Simulation summary

The (10-10) face of KLiBeF4 (space group P6_3, No. 173) was studied in DFT-r2SCAN, where its surface energy equals 0.5 J/m2. Within DFT-r2SCAN, the (001) face of AgAlGeSe4 (space group I-4, No. 82) is found to have a surface energy of 0.6 J/m2. Within DFT-r2SCAN, the (01-15) surface of PbMgO3 (space group R-3) is found to have a surface energy of 1.1 J/m2. Within DFT-r2SCAN, the (131) face of Ti3InO (space group Cmcm, No. 63) is found to have a surface energy of 1.7 J/m2. The (111) face of CoGa2 (space group P4/mmm, No. 123) (spin polarisation off) was studied in r2SCAN+rVV10, where its surface energy equals 1.6 J/m2. Within DFT-r2SCAN, the (0001) face of Y3Zr2N4 (space group P-3m1, No. 164) is found to have a surface energy of 1.1 J/m2. The (201) surface of TlAgTe (space group Pnma) was studied in DFT-r2SCAN, where its surface energy equals 0.2 J/m2. The (120) face of Cs3AuSn4 (space group Pmmn, No. 59) was studied in DFT-r2SCAN, where its surface energy equals 0.2 J/m2. The (111) face of ZrIrSb (space group F-43m, No. 216) was studied in DFT-r2SCAN (remark: may be polar), where its surface energy equals 1.8 J/m2. The (104) face of PrMnRhSi2 (space group I-4m2, No. 119) was studied in DFT-r2SCAN, where its surface energy equals 1.6 J/m2. Within DFT-r2SCAN, the (10-12) surface of Be3Al2Si6O18 (space group P6/mcc) is found to have a surface energy of 1.5 J/m2. The (100) surface of Cs4SiS4 (space group P42/nmc) was studied in DFT-r2SCAN, where its surface energy equals 0.2 J/m2. When Fe2O3 (R-3c) is measured, the mean surface energy is 1.357 J/m². The (10-14) face of α-Fe2O3 was studied in DFT-r2SCAN, where its surface energy equals 1.4 J/m2. The (103) surface of Ra4Ta4O11 (space group P4/mmm) was studied in DFT-r2SCAN, where its surface energy equals 1.1 J/m2. The (210) face of SiAs4Se8 (space group F-43m, No. 216) was studied in r2SCAN+rVV10 (remark: perhaps lowered by a distortion), where its surface energy equals 0.3 J/m2. The (112) face of Mo3Mn3B8 (space group Pmm2, No. 25) was studied in DFT-r2SCAN, where its surface energy equals 2.1 J/m2.